Simulation summary

We ran vdW-DF-cx on Na2Zn2CSe in P4mm (remark: doubtful: it includes the strain energy of another functional's geometry) and found that its formation energy per atom is -0.05 eV atom⁻¹.

We ran revPBE on L11 PtCu in R-3m (remark: doubtful: it includes the strain energy of another functional's geometry) and found that its formation energy per atom is -0.16 eV atom⁻¹.

When TiPt2NiSi4 in Pm is calculated with DFT (r2SCAN) (remark: doubtful: it includes the strain energy of another functional's geometry), the formation energy per atom is -0.55 eV atom⁻¹.

We ran MACE-MPA-0 (machine-learned potential) on FeCoMnNi in Pmmm and found that its formation energy per atom is -0.03 eV atom⁻¹.

When Si2GeP4 in P21/m is calculated with PET-OMAD-S (machine-learned potential), the formation energy per atom is 0.12 eV atom⁻¹.

We ran DFT (PBE) on Sr2HfNbO6 in P4/mmm and found that its formation energy per atom is -3.07 eV atom⁻¹.

We ran PBE+D3(BJ) on MoSSe in P-3m1 and found that its formation energy per atom is -0.84 eV atom⁻¹.

When NbCo2Ni in P4/mmm is calculated with DFT (r2SCAN), the formation energy per atom is -0.12 eV atom⁻¹.

When SrCuP in P63/mmc is calculated with DFT (PBEsol), the formation energy per atom is -0.86 eV atom⁻¹.

We ran DFT (LDA) on TiMoSe4 in P-6m2 (remark: doubtful: it includes the strain energy of another functional's geometry) and found that its formation energy per atom is -0.86 eV atom⁻¹.

We ran rev-vdW-DF2 on Nb2RuPt in P4/mmm and found that its formation energy per atom is -0.41 eV atom⁻¹.

When CoPdGeSi in P4mm is calculated with DFT (PBEsol), the formation energy per atom is -0.37 eV atom⁻¹.

We ran DFT (r2SCAN) on In2GaP2As in P3m1 and found that its formation energy per atom is -0.40 eV atom⁻¹.

When Pt2LaZn in P4/mmm is calculated with PET-OMat-S (machine-learned potential), the formation energy per atom is -0.72 eV atom⁻¹.

We ran SevenNet-0 (machine-learned potential) on TiNbInC in P63mc and found that its formation energy per atom is -0.62 eV atom⁻¹.

When ZrSi3O8 in P2/m is calculated with vdW-DF-cx (remark: doubtful: it includes the strain energy of another functional's geometry), the formation energy per atom is -2.87 eV atom⁻¹.

When CTe3S in Cm is calculated with MACE-MPA-0 (machine-learned potential) (remark: doubtful: it includes the strain energy of another functional's geometry), the formation energy per atom is 0.70 eV atom⁻¹.

When Ti2NbVO8 in Immm is calculated with DFT (PBEsol), the formation energy per atom is -2.86 eV atom⁻¹.

When Ge2Bi2STe4 in Cm is calculated with DFT (LDA) (remark: doubtful: it includes the strain energy of another functional's geometry), the formation energy per atom is -0.07 eV atom⁻¹.

We ran DFT (PBEsol) on K3Ag3P2 in Pmmm and found that its formation energy per atom is 0.31 eV atom⁻¹.

When Ti3V2C2N3 in R3m is calculated with PW91 (remark: doubtful: it includes the strain energy of another functional's geometry), the formation energy per atom is -1.38 eV atom⁻¹.

When CdHgZnTe3 in P3m1 is calculated with PBE+D3(BJ), the formation energy per atom is -0.19 eV atom⁻¹.

When ordered Ga0.5In0.5CuO2 in P2/m is calculated with LAK (remark: doubtful: it includes the strain energy of another functional's geometry), the formation energy per atom is -1.56 eV atom⁻¹.

When Ni3As in P63/mmc is calculated with revPBE (remark: doubtful: it includes the strain energy of another functional's geometry), the formation energy per atom is -0.08 eV atom⁻¹.